{"compound": "PbSnP2O8", "space_group": "P2_1/c", "system": "Sn-119 Mossbauer data", "method": "r2SCAN", "chemical isomer shift of tin relative to SnO2 or CaSnO3 [mm/s]": -0.19, "QS(Sn) [mm/s]": 0.18, "electric field gradient V_zz at Sn [×10²¹ V/m²]": -2.13, "(V_xx − V_yy)/V_zz at the Sn site": 0.55}
{"compound": "SnV4Nb", "space_group": "F-43m", "system": "Sn-119 Mossbauer data", "method": "r2SCAN", "chemical isomer shift of tin relative to SnO2 or CaSnO3 [mm/s]": 1.20, "QS(Sn) [mm/s]": 0.00}
{"compound": "Sn3Ir2Hf3", "space_group": "P-62m", "system": "Sn-119 Mossbauer data", "method": "r2SCAN", "chemical isomer shift of tin relative to SnO2 or CaSnO3 [mm/s]": 1.78, "QS(Sn) [mm/s]": 0.80, "electric field gradient V_zz at Sn [×10²¹ V/m²]": -9.61, "(V_xx − V_yy)/V_zz at the Sn site": 0.01}
{"compound": "tin dichloride difluoride (SnCl2F2)", "space_group": "P-1", "system": "Sn-119 Mossbauer data", "method": "r2SCAN+rVV10", "chemical isomer shift of tin relative to SnO2 or CaSnO3 [mm/s]": 0.38, "QS(Sn) [mm/s]": -1.17, "electric field gradient V_zz at Sn [×10²¹ V/m²]": 12.3, "(V_xx − V_yy)/V_zz at the Sn site": 0.96}
{"compound": "Sn4AgSe5", "space_group": "I4/m", "system": "Sn-119 Mossbauer data", "method": "r2SCAN+rVV10", "chemical isomer shift of tin relative to SnO2 or CaSnO3 [mm/s]": 3.42, "QS(Sn) [mm/s]": -0.10, "electric field gradient V_zz at Sn [×10²¹ V/m²]": 1.20, "(V_xx − V_yy)/V_zz at the Sn site": 0.07}
{"compound": "SnMoHf2", "space_group": "P4/mmm", "system": "Sn-119 Mossbauer data", "method": "r2SCAN", "chemical isomer shift of tin relative to SnO2 or CaSnO3 [mm/s]": 1.61, "QS(Sn) [mm/s]": 0.20, "electric field gradient V_zz at Sn [×10²¹ V/m²]": -2.41, "(V_xx − V_yy)/V_zz at the Sn site": 0.00}
{"compound": "SnPtSe4", "space_group": "P2/m", "system": "Sn-119 Mossbauer data", "method": "r2SCAN+rVV10", "chemical isomer shift of tin relative to SnO2 or CaSnO3 [mm/s]": 1.55, "QS(Sn) [mm/s]": 0.42, "electric field gradient V_zz at Sn [×10²¹ V/m²]": -4.90, "(V_xx − V_yy)/V_zz at the Sn site": 0.52}
{"compound": "Cd2SnSiAs4", "space_group": "I-42m", "system": "119Sn Mössbauer spectrum", "method": "r2SCAN+rVV10", "chemical isomer shift of tin relative to SnO2 or CaSnO3 [mm/s]": 1.88, "QS(Sn) [mm/s]": -0.35, "electric field gradient V_zz at Sn [×10²¹ V/m²]": 4.23, "(V_xx − V_yy)/V_zz at the Sn site": 0.00}
{"compound": "Ti2Co3Sn", "space_group": "P-3m1", "system": "119Sn Mössbauer spectrum", "method": "r2SCAN", "chemical isomer shift of tin relative to SnO2 or CaSnO3 [mm/s]": 1.19, "QS(Sn) [mm/s]": -0.14, "electric field gradient V_zz at Sn [×10²¹ V/m²]": 1.65, "(V_xx − V_yy)/V_zz at the Sn site": 0.00}
{"compound": "SnInY", "space_group": "P3m1", "system": "Sn-119 Mossbauer data", "method": "r2SCAN", "chemical isomer shift of tin relative to SnO2 or CaSnO3 [mm/s]": 1.92, "QS(Sn) [mm/s]": -0.15, "electric field gradient V_zz at Sn [×10²¹ V/m²]": 1.79, "(V_xx − V_yy)/V_zz at the Sn site": 0.00}
{"compound": "BaPbSnCl6", "space_group": "P42nm", "system": "119Sn Mössbauer spectrum", "method": "r2SCAN+rVV10", "chemical isomer shift of tin relative to SnO2 or CaSnO3 [mm/s]": 4.37, "QS(Sn) [mm/s]": 0.20, "electric field gradient V_zz at Sn [×10²¹ V/m²]": -2.10, "(V_xx − V_yy)/V_zz at the Sn site": 0.94}
{"compound": "SrMgSnBr6", "space_group": "P42nm", "system": "119Sn Mössbauer spectrum", "method": "r2SCAN+rVV10", "chemical isomer shift of tin relative to SnO2 or CaSnO3 [mm/s]": 4.26, "QS(Sn) [mm/s]": 0.14, "electric field gradient V_zz at Sn [×10²¹ V/m²]": -1.70, "(V_xx − V_yy)/V_zz at the Sn site": 0.37}
{"compound": "ordered RuSn0.5Si0.5", "space_group": "P4/mmm", "system": "Sn-119 Mossbauer data", "method": "r2SCAN", "chemical isomer shift of tin relative to SnO2 or CaSnO3 [mm/s]": 1.46, "QS(Sn) [mm/s]": 0.45, "electric field gradient V_zz at Sn [×10²¹ V/m²]": -5.37, "(V_xx − V_yy)/V_zz at the Sn site": 0.00}
{"compound": "Heusler SnPd2Er", "system": "Sn-119 Mossbauer data", "method": "r2SCAN", "chemical isomer shift of tin relative to SnO2 or CaSnO3 [mm/s]": 1.53, "QS(Sn) [mm/s]": 0.00}
{"compound": "SnPbBaBr6", "space_group": "P4_2nm", "system": "Sn-119 Mossbauer data", "method": "r2SCAN+rVV10", "chemical isomer shift of tin relative to SnO2 or CaSnO3 [mm/s]": 4.22, "QS(Sn) [mm/s]": 0.15, "electric field gradient V_zz at Sn [×10²¹ V/m²]": -1.77, "(V_xx − V_yy)/V_zz at the Sn site": 0.28}
{"compound": "SnAu2BaSb", "space_group": "I-4m2", "system": "Sn-119 Mossbauer data", "method": "r2SCAN+rVV10", "chemical isomer shift of tin relative to SnO2 or CaSnO3 [mm/s]": 2.47, "QS(Sn) [mm/s]": 1.64, "electric field gradient V_zz at Sn [×10²¹ V/m²]": -19.8, "(V_xx − V_yy)/V_zz at the Sn site": 0.00}
{"compound": "SnSr3N", "space_group": "Pm-3m", "system": "Sn-119 Mossbauer data", "method": "r2SCAN+rVV10", "chemical isomer shift of tin relative to SnO2 or CaSnO3 [mm/s]": 1.94, "QS(Sn) [mm/s]": 0.00}
{"compound": "K2SnF6·H2O", "space_group": "Fddd", "system": "Sn-119 Mossbauer data", "method": "r2SCAN", "chemical isomer shift of tin relative to SnO2 or CaSnO3 [mm/s]": -0.26, "QS(Sn) [mm/s]": -0.37, "electric field gradient V_zz at Sn [×10²¹ V/m²]": 4.32, "(V_xx − V_yy)/V_zz at the Sn site": 0.36}
{"compound": "Ti4InSnN2", "space_group": "P-6m2", "system": "119Sn Mössbauer spectrum", "method": "r2SCAN", "chemical isomer shift of tin relative to SnO2 or CaSnO3 [mm/s]": 1.96, "QS(Sn) [mm/s]": 2.18, "electric field gradient V_zz at Sn [×10²¹ V/m²]": -26.2, "(V_xx − V_yy)/V_zz at the Sn site": 0.00}
{"compound": "SnAuBaNaS4", "space_group": "I-4", "system": "Sn-119 Mossbauer data", "method": "r2SCAN+rVV10", "chemical isomer shift of tin relative to SnO2 or CaSnO3 [mm/s]": 1.38, "QS(Sn) [mm/s]": -0.15, "electric field gradient V_zz at Sn [×10²¹ V/m²]": 1.83, "(V_xx − V_yy)/V_zz at the Sn site": 0.00}
{"compound": "SnHgBaSe4", "space_group": "Ama2", "system": "Sn-119 Mossbauer data", "method": "r2SCAN+rVV10", "chemical isomer shift of tin relative to SnO2 or CaSnO3 [mm/s]": 1.58, "QS(Sn) [mm/s]": 0.51, "electric field gradient V_zz at Sn [×10²¹ V/m²]": -5.95, "(V_xx − V_yy)/V_zz at the Sn site": 0.44}
{"compound": "alpha-Sn", "space_group": "Fd-3m", "system": "119Sn Mössbauer spectrum", "method": "r2SCAN", "chemical isomer shift of tin relative to SnO2 or CaSnO3 [mm/s]": 2.00, "QS(Sn) [mm/s]": 0.00}
{"compound": "SnSrSe2", "space_group": "Pmn2_1", "system": "Sn-119 Mossbauer data", "method": "r2SCAN+rVV10", "chemical isomer shift of tin relative to SnO2 or CaSnO3 [mm/s]": 3.73, "QS(Sn) [mm/s]": -0.50, "electric field gradient V_zz at Sn [×10²¹ V/m²]": 5.87, "(V_xx − V_yy)/V_zz at the Sn site": 0.39}
{"compound": "SnAu3Pd12", "space_group": "P4/mmm", "system": "Sn-119 Mossbauer data", "method": "r2SCAN", "chemical isomer shift of tin relative to SnO2 or CaSnO3 [mm/s]": 1.47, "QS(Sn) [mm/s]": 0.29, "electric field gradient V_zz at Sn [×10²¹ V/m²]": -3.47, "(V_xx − V_yy)/V_zz at the Sn site": 0.00}